| compound | space group | functional | result |
|---|---|---|---|
| Sn2ZnRh2 | #127 | r²SCAN | principal EFG component V_zz at the Rh site -3.28 ×10²¹ V/m²; η of the EFG at Rh 0.40; principal EFG component V_zz at the Zn site 9.77 ×10²¹ V/m²; η of the EFG at Zn 0.00; modulus of the zinc nuclear quadrupole coupling e²Qq/h 28.8 MHz; highest NQR transition frequency for Zn 8.65 MHz |
| Rh3BaP2 | #12 | r²SCAN | principal EFG component V_zz at the Ba site -11.4 ×10²¹ V/m²; η of the EFG at Ba 0.32; modulus of the barium nuclear quadrupole coupling e²Qq/h 64.9 MHz; highest NQR transition frequency for Ba 33.0 MHz |
| LiCrP2Se6 | C2 | r²SCAN+rVV10 | principal EFG component V_zz at the Li site -0.016 ×10²¹ V/m²; η of the EFG at Li 0.32; modulus of the lithium nuclear quadrupole coupling e²Qq/h 0.016 MHz; highest NQR transition frequency for Li 0.008 MHz; principal EFG component V_zz at the Cr site -0.35 ×10²¹ V/m²; η of the EFG at Cr 0.45 |
| Zn2Ag5Y | #71 | r²SCAN | principal EFG component V_zz at the Y site -7.55 ×10²¹ V/m²; η of the EFG at Y 0.20; principal EFG component V_zz at the Zn site 3.44 ×10²¹ V/m²; η of the EFG at Zn 0.10; modulus of the zinc nuclear quadrupole coupling e²Qq/h 10.1 MHz; highest NQR transition frequency for Zn 3.04 MHz |
| AlAg4F7 | #12 | r²SCAN | principal EFG component V_zz at the Al site 2.63 ×10²¹ V/m²; η of the EFG at Al 0.22; modulus of the aluminum nuclear quadrupole coupling e²Qq/h 9.32 MHz; highest NQR transition frequency for Al 2.77 MHz |
| CrTi2Si2 | #127 | r²SCAN | principal EFG component V_zz at the Ti site 1.49 ×10²¹ V/m²; η of the EFG at Ti 0.24; modulus of the titanium nuclear quadrupole coupling e²Qq/h 8.92 MHz; highest NQR transition frequency for Ti 1.90 MHz; principal EFG component V_zz at the Cr site 2.52 ×10²¹ V/m²; η of the EFG at Cr 0.00 |
| C21H14O2Se | #1 | r²SCAN+rVV10 | principal EFG component V_zz at the Se site -60.1 ×10²¹ V/m²; η of the EFG at Se 0.55 |
| In2Ba3P4 | #58 | r²SCAN+rVV10 | principal EFG component V_zz at the In site -4.11 ×10²¹ V/m²; η of the EFG at In 0.41; modulus of the indium nuclear quadrupole coupling e²Qq/h 76.7 MHz; highest NQR transition frequency for In 12.6 MHz |
| VMg14CuO16 | #47 | r²SCAN+U | principal EFG component V_zz at the Cu site 8.35 ×10²¹ V/m²; η of the EFG at Cu 0.56; modulus of the copper nuclear quadrupole coupling e²Qq/h 44.4 MHz; highest NQR transition frequency for Cu 23.3 MHz; principal EFG component V_zz at the V site 5.62 ×10²¹ V/m²; η of the EFG at V 0.46 |
| CeSrK2O4 | #10 | r²SCAN | principal EFG component V_zz at the Sr site 9.72 ×10²¹ V/m²; η of the EFG at Sr 0.64; modulus of the strontium nuclear quadrupole coupling e²Qq/h 71.7 MHz; highest NQR transition frequency for Sr 11.6 MHz; principal EFG component V_zz at the Ce site 21.2 ×10²¹ V/m²; η of the EFG at Ce 0.30 |
| WY2O6 | #136 | r²SCAN | principal EFG component V_zz at the Y site 6.17 ×10²¹ V/m²; η of the EFG at Y 0.28; principal EFG component V_zz at the W site 11.6 ×10²¹ V/m²; η of the EFG at W 0.43 |
| AlCu2TeSe2 | #36 | r²SCAN | principal EFG component V_zz at the Cu site -1.27 ×10²¹ V/m²; η of the EFG at Cu 0.24; modulus of the copper nuclear quadrupole coupling e²Qq/h 6.73 MHz; highest NQR transition frequency for Cu 3.40 MHz; principal EFG component V_zz at the Al site -1.19 ×10²¹ V/m²; η of the EFG at Al 0.71 |
| C17H15ClO | P-1 | r²SCAN+rVV10 | principal EFG component V_zz at the O site -17.3 ×10²¹ V/m²; η of the EFG at O 0.13; modulus of the oxygen nuclear quadrupole coupling e²Qq/h 10.7 MHz; highest NQR transition frequency for O 3.20 MHz; principal EFG component V_zz at the Cl site 33.9 ×10²¹ V/m²; η of the EFG at Cl 0.13 |
| Mn2Sb2O7 | #227 | r²SCAN+U | principal EFG component V_zz at the Mn site -8.71 ×10²¹ V/m²; η of the EFG at Mn 0.00; modulus of the manganese nuclear quadrupole coupling e²Qq/h 69.5 MHz; highest NQR transition frequency for Mn 20.8 MHz; principal EFG component V_zz at the Sb site 0.50 ×10²¹ V/m²; η of the EFG at Sb 0.01 |
| ScMgPd | Cmcm | r²SCAN | principal EFG component V_zz at the Sc site 1.10 ×10²¹ V/m²; η of the EFG at Sc 0.87; modulus of the scandium nuclear quadrupole coupling e²Qq/h 5.83 MHz; highest NQR transition frequency for Sc 1.15 MHz; principal EFG component V_zz at the Mg site 2.09 ×10²¹ V/m²; η of the EFG at Mg 0.23 |
| Rh6CaSiAs3 | #187 | r²SCAN | principal EFG component V_zz at the Ca site -0.77 ×10²¹ V/m²; η of the EFG at Ca 0.00; modulus of the calcium nuclear quadrupole coupling e²Qq/h 0.763 MHz; highest NQR transition frequency for Ca 0.164 MHz; principal EFG component V_zz at the Si site -0.50 ×10²¹ V/m²; η of the EFG at Si 0.00 |
| Pd4SiAs | #62 | r²SCAN | principal EFG component V_zz at the Si site 0.80 ×10²¹ V/m²; η of the EFG at Si 0.64; principal EFG component V_zz at the As site -6.35 ×10²¹ V/m²; η of the EFG at As 0.68; modulus of the arsenic nuclear quadrupole coupling e²Qq/h 47.8 MHz; highest NQR transition frequency for As 25.6 MHz |
| Bi3AgCa3 | #12 | r²SCAN+rVV10 | principal EFG component V_zz at the Ag site 7.64 ×10²¹ V/m²; η of the EFG at Ag 0.53 |
| YFrS4 | #125 | r²SCAN+rVV10 | principal EFG component V_zz at the Fr site -34.4 ×10²¹ V/m²; η of the EFG at Fr 0.00; principal EFG component V_zz at the Y site 2.12 ×10²¹ V/m²; η of the EFG at Y 0.00; principal EFG component V_zz at the S site 25.7 ×10²¹ V/m²; η of the EFG at S 0.05 |
| ZnCa2Sr | #99 | r²SCAN | principal EFG component V_zz at the Sr site -1.44 ×10²¹ V/m²; η of the EFG at Sr 0.00; modulus of the strontium nuclear quadrupole coupling e²Qq/h 10.6 MHz; highest NQR transition frequency for Sr 1.77 MHz; principal EFG component V_zz at the Zn site 0.02 ×10²¹ V/m² |
| Bi4Mg(P2O7)4 | P1 | r²SCAN | principal EFG component V_zz at the Mg site 2.79 ×10²¹ V/m²; η of the EFG at Mg 0.21; modulus of the magnesium nuclear quadrupole coupling e²Qq/h 13.4 MHz; highest NQR transition frequency for Mg 3.99 MHz |
| Ir3Zn | I4/mmm | r²SCAN | principal EFG component V_zz at the Zn site 0.42 ×10²¹ V/m²; η of the EFG at Zn 0.00; modulus of the zinc nuclear quadrupole coupling e²Qq/h 1.24 MHz; highest NQR transition frequency for Zn 0.371 MHz |
| ordered LaIn0.25Al0.75 | #166 | r²SCAN | principal EFG component V_zz at the In site -0.48 ×10²¹ V/m²; η of the EFG at In 0.00; modulus of the indium nuclear quadrupole coupling e²Qq/h 9.05 MHz; highest NQR transition frequency for In 1.51 MHz |
| CdCsH | #63 | r²SCAN+rVV10 | principal EFG component V_zz at the Cs site 5.84 ×10²¹ V/m²; η of the EFG at Cs 0.15; modulus of the cesium nuclear quadrupole coupling e²Qq/h 0.485 MHz; highest NQR transition frequency for Cs 0.104 MHz; principal EFG component V_zz at the Cd site 17.4 ×10²¹ V/m²; η of the EFG at Cd 0.30 |